Calculated properties

Calculations on the gas-phase ligand-exchange reaction SiH2I2 + Al(C2H5)3 → SiH2ICH2CH3 + Al(C2H5)2I with ωB97M-V//ωB97X-D3(BJ) (remark: not checked against measurements) yield an enthalpy of the singlet transition state relative to the separated reactants at 298 K of 49.6 kJ/mol.
With B3LYP-D4/C-PCM, we obtain for the fourth transition state in the aqueous cleavage of the Ge-O bond of Ge(OH)F2-OSiH3 (a cluster model of SiGe's oxide) by F⁻ (3 further explicit waters, etchant at 1 mol/L, associative path; at this point: H transfer) a distance between the central Ge and the leaving O of 1.938 Å and a magnitude of the unstable-mode frequency of 241 cm⁻¹.
With r2SCAN, we obtain for an O atom (bonded to 1 In and 2 Ga; 3.92 Å from the defect) at an O vacancy (charge +2; the missing O was bonded to 3 Ga; nearest metals Ga at 2.2 Å, Ga at 2.6 Å, Ga at 2.9 Å, Ga at 3.1 Å and Ga at 3.1 Å) in amorphous In-Ga oxide (In:Ga = 1:5) (remark: such values missed their lab check; a learned potential made the glass) a ¹⁷O quadrupole coupling C_Q (eQV_zz/h) of 6.35 MHz and a quadrupolar asymmetry of 0.25.
With r2SCAN with a full core hole, we obtain for an O atom (neighbours Ga at 1.85 Å (which has 4 O), Zn at 2.04 Å (4 O), In at 2.07 Å (5 O); 1.38 Å from the defect) at an O vacancy (charge +2; the missing O was bonded to 2 In and 1 Ga; nearest metals Ga at 2.0 Å, In at 2.4 Å, In at 2.4 Å, Zn at 3.1 Å and Ga at 3.3 Å) in In-Ga-Zn oxide (amorphous, 2:1:2 metal atomic ratio) (broadened by 1 eV, energy scale aligned to the experimental peak of ZnO) (remark: such values missed their lab check; a learned potential made the glass) an O K-edge onset energy (σ = 0.25 Mb) of 531.65 eV, a normalized first moment of the O K-edge XAS spectrum over 528–548 eV of 538.55 eV, a position of the 1st of 3 absorption peaks at the O K edge of 534.2 eV, an E_peak (O K-edge XAS, 2nd of 3 peaks) of 537.2 eV and an O K-edge absorption peak energy (3rd of 3 peaks) of 542.4 eV.
Calculations on gaseous MoCpH(CO)3 (name: tricarbonyl(cyclopentadienyl)hydridomolybdenum) with binary-encounter-Bethe (BEB) theory on G0W0 levels//ωB97X-D3(BJ) (remark: not checked against measurements) yield a total ionisation cross section σ_ion for 50 eV electrons of 25.0 Å², a total ionisation cross section σ_ion for 70 eV electrons of 26.8 Å², a total ionisation cross section σ_ion for 100 eV electrons of 26.4 Å², a total ionisation cross section σ_ion for 200 eV electrons of 21.5 Å², a total ionisation cross section σ_ion for 500 eV electrons of 12.9 Å² and a total ionisation cross section σ_ion for 1000 eV electrons of 7.88 Å².
With r2SCAN, we obtain for an In atom (bonded to 5 O; 3.84 Å from the defect) at an O vacancy (charge +2; the missing O was bonded to 2 In and 2 Ga; nearest metals Ga at 2.0 Å, Ga at 2.1 Å, In at 2.6 Å, In at 2.7 Å and In at 3.6 Å) in non-crystalline In-Ga oxide of metal composition In:Ga = 3:1 (remark: such values missed their lab check, which had only other elements; a learned potential made the glass) a C_Q(¹¹⁵In) of 202 MHz and a quadrupolar asymmetry of 0.52.
Calculations on the second intermediate in the aqueous cleavage of the Si-O bond of Si(OSiH3)3-OH (a cluster model of SiO2) by HO2⁻ (keeping its O-O bond) (3 further explicit waters, etchant at 1 mol/L, associative path; at this point: adduct) with ωB97M-V/SMD//B3LYP-D4 yield a Wiberg bond order between the central Si and the leaving O of 0.40, an IAO net charge q(Si) of the central atom of 1.85 e and an IAO partial charge of the leaving oxygen atom of -0.74 e.
Calculations on an O atom (bonded to 1 In and 2 Ga; 2.53 Å from the defect) at an O vacancy (charge 0; the missing O was bonded to 2 In and 2 Ga; nearest metals Ga at 1.8 Å, In at 1.9 Å, Ga at 2.4 Å, In at 2.6 Å and Ga at 3.4 Å) in low-density a-InGaZnO4 model with ρ = 5.53 g·cm⁻³ with r2SCAN (remark: not checked against measurements; a learned potential made the glass; with the core hole its sign may differ) yield an initial-state O 1s core-level binding energy shift relative to the O average in the defect-free film of 0.03 eV and a change in the atom's initial-state O 1s binding energy on introducing the defect of -0.06 eV.
Calculations on the surface step SiH2I2* → SiHI2* + H* on the Ni termination of δ-Ni2Si(100) (cell axes b < a < c) covered beforehand with 2.9 PF3 per nm² (slab area 1.05 × 10⁻¹⁴ cm² per cell) with r2SCAN+rVV10//rev-vdW-DF2 (remark: not checked against measurements; the layer rearranges into a higher form than its reference, and a lower one may exist; a pose with a barely broken bond is lower; an adsorbate has partly split; an adsorbed state may be short-lived; it may split as it lands) yield a ΔE of reaction with adsorbates at infinite separation of -0.30 eV.
With transition-state theory with Eckart tunneling on ωB97M-V//ωB97X-D3(BJ), we obtain for the gas-phase protolysis WOF4 + PH3 → WO(PH2)F3 + HF (remark: this method missed its lab check on rates) a log10 of the per-collision reaction probability at 100 °C in the high-pressure limit of -20.6, a log10 of the per-collision reaction probability at 200 °C in the high-pressure limit of -17.1, a log10 of the per-collision reaction probability at 300 °C in the high-pressure limit of -14.8 and a log10 of the per-collision reaction probability at 400 °C in the high-pressure limit of -13.2.
With PBEsol ΔSCF on r2SCAN+rVV10 geometries, we obtain for a C atom (in C10H28GeO2SbSi2; bonded to 3 H and Si; one of 6 alike) of the adsorbed product of the step O-Ge(OEt)3* + Sb(SiMe3)3 → O-Ge(OEt)2(Sb(SiMe3)2)* + SiMe3(OEt) (earlier: Ge(OEt)4 binds at O-H and loses OEt as EtOH) on α-cristobalite SiO2 (101) with silanol number αOH = 4.9 nm⁻² (single silanols) (areal coverage of 0.61 per square nanometer) (remark: its lab check passed, but had no case like this; the product may have lower forms; less sure, as electrons probably drifted into a level that the hole pulls down) a C 1s binding energy (referenced to the vacuum level of the adsorbate-free surface, calibrated to one measured line) of 289.70 eV.
Calculations on an ordered monolayer of the sulfonic acid C12H26O3S (R-SO3H → RSO3* + H*, R = dodecyl, H* on a surface anion) on bare tetragonal SrTiO3(001), SrO-ended with rev-vdW-DF2 (remark: this kind of calculation missed its lab check) yield an energetically most favorable coverage on a per-molecule basis (out of 2.2, 3.3 and 4.95) of 2.20 molecules/nm².
Calculations on the gas-phase addition W((CH3)3CN)2(N(CH3)2)2 + NH3 → W((CH3)3CNH)((CH3)3CN)(N(CH3)2)2(NH2) with PW6B95-D3(BJ)//ωB97X-D3(BJ) (remark: not checked against measurements) yield an enthalpy of the singlet transition state relative to the separated reactants at 298 K of 83.1 kJ/mol.
With HSE06, we obtain for S replacing O in rutile SnO2 (charge +1, spin 1/2, about C2v symmetry, nucleus: S with 3 Sn at 2.36 to 2.40 Å, part of the defect and with the most spin) (remark: this charge is never the stable one; the isotropic part lacks core polarization) a ³³S A-tensor eigenvalue with the smallest absolute value of -47.2 MHz, a ³³S HFC tensor principal component (intermediate in magnitude) of -47.7 MHz and a largest-magnitude principal component of A(³³S) of 189 MHz.
Calculations on Ti at the Rh(111)/TiN(001) coincidence interface (Γ = 1/1.00 atoms/nm², 16:11 interface supercell, twisted by 4.3°, TiN lattice strained 2.4% and -0.8%) with RPBE (remark: the same calculation in r2SCAN missed its lab check; an idealized interface, with no sites tried inside the TiN) yield a Rice-Wang change in work of separation per solute atom, solute on the TiN fracture surface (negative if embrittling) of 4.49 eV.
Calculations on F replacing O in A-La2O3 (6-fold La-coordinated O site, mean distance 2.73 Å, total magnetic moment 1 μB for q = 0 and 0 μB for q = -1, metastable configuration for q = -1) with r2SCAN (remark: one charge would lose its carrier to a band; from an extrapolated curve; such barriers missed their lab check, and real ones can be far lower) yield an activation barrier for capture of an electron at charge 0, Marcus model of 0.14 eV.